Computed values

mBEEF predicts that Te substituting for S (Te$_{S}$) (site 2 of 8) in Mo1 S8 Sn2 V1 (P3m1) (1 in 32) has an average DOS within approximately ±0.4 eV of the Fermi level of 0.212 states/eV per atom, a total spin magnetic moment of the cell of 4.734 Bohr magnetons and a largest atomic spin magnetic moment of 1.463 Bohr magnetons.
HSE06 gives a neutral Ag vacancy in AgCu5P (P4/mmm) (28-atom cell, from the pure elements) (remark: doubtful: it includes the strain energy of another functional's geometry) a formation enthalpy of 1.09 eV.
r2SCAN gives Tl substituting for Ge in PdGeS (Pca21) (1 in 8) an energy of substitution of 1.46 eV.
WC predicts that Cr1 Mo2 Pd4 Pt4 W1 (Pmm2) has a net magnetic moment μ of 0.18 Bohr magnetons per atom.
r2SCAN predicts that a neutral Ni vacancy (4-fold site) in Y2CoNi3Ga4 (P-4m2) (30-atom cell, from the pure elements) has a formation enthalpy of 1.03 eV.
HSE12 gives the (001) face of Ni3 V1 (Pmmn) (8.7 Å film) a theoretical electronic band gap of 0.00 eV.
In experiments on Fe2O3 (α, corundum, R-3c), the ordered moment is 5 μB (for Fe, approximate, neutron diffraction). r2SCAN gives Rh2O3(II)-type Fe2O3 (Pbcn) a largest atomic spin magnetic moment of 4.075 Bohr magnetons.
SevenNet-l3i5 (machine-learned potential) gives Ca1 Cu1 Mg1 (P$\bar{6}$2m) a modulus of rigidity (Hill average) of 16.03 GPa, a VRH-averaged elastic modulus E of 42.47 GPa, a second-order elastic constant C$_{11}$ of 59.22 GPa, a second-order elastic constant C$_{12}$ of 27.12 GPa, a second-order elastic constant C$_{13}$ of 35.19 GPa and a second-order elastic constant C$_{33}$ of 50.18 GPa.
HISS predicts that the (10$\bar{1}$1) face of Mn7 Zr6 (R$\bar{3}$m) (4.2 Å film) has a work function φ of 3.29 eV.
vdW-DF2 gives BaCa2Br6 (P-31m) (remark: doubtful: it includes the strain energy of another functional's geometry) a ΔH$_f$ of -2.47 eV atom⁻¹.
Hartree-Fock gives Ag3 Na1 Se4 Zr1 (P$\bar{4}$3m) a modulus of rigidity (Hill average) of 5.89 GPa, a VRH-averaged elastic modulus E of 15.57 GPa, a second-order elastic constant C$_{11}$ of 30.93 GPa, a second-order elastic constant C$_{12}$ of 6.44 GPa, a second-order elastic constant C$_{44}$ of 3.43 GPa and a Hill-averaged Poisson ratio of 0.322.
HISS predicts that the (11$\bar{2}$0) face of C2 N2 Nb1 Zr3 (P$\bar{6}$m2) (4.8 Å film) has a theoretical electronic band gap of 0.00 eV.
PET-OMAD-S+D3(BJ) (machine-learned potential) gives Li1 Se2 V1 (R3m) (remark: without LO-TO splitting) a highest optical phonon frequency at Γ of 383 cm⁻¹.
HSE06 gives the (100) surface of MnPt7Ge2 (I4/mmm) (3.9 Å film) a theoretical electronic band gap of 0.00 eV.
PET-OMat-S (machine-learned potential) gives a neutral Al antisite on the Sr site (Al$_{Sr}$) in Al1 Pt4 Si3 Sr2 (P$\bar{4}$m2) (30-atom cell, from the pure elements) a formation enthalpy of 2.60 eV.
HSEsol predicts that Al2 P1 Sb1 (R3m) has a theoretical electronic band gap of 0.94 eV.